At the r2SCAN level, tetragonal YPdSn$_3$ (I4mm) shows a volume per atom of 25 Å^3/atom. According to r2SCAN, monoclinic La$_2$C$_2$O (C2/c) has a partial DOS of La 5d states at E$_F$ per eV and La atom of 0.37, a partial DOS of La 4f states at E$_F$ per eV and La atom of 0.079, a partial DOS of C 2p states at E$_F$ per eV and C atom of 0.26 and a partial DOS of O 2p states at E$_F$ per eV and O atom of 0.041. At the r2SCAN level, tetragonal Ta$_4$Nb$_4$Pt (I4/mmm) shows an imaginary part of the interband dielectric function at 3 eV of 16 and an imaginary part of the interband dielectric function at 5 eV of 17. At the r²SCAN shifted to the HSE06 gap level, monoclinic LiSrInO$_3$ (P2$_1$/m) shows a refractive index extrapolated to infinite wavelength of 1.86, a high-frequency dielectric constant of 3.47, a 589 nm refractive index of 1.90, a long-wavelength Δn of 0.028, a birefringence Δn at 589 nm of 0.029 and an Abbe number of 35.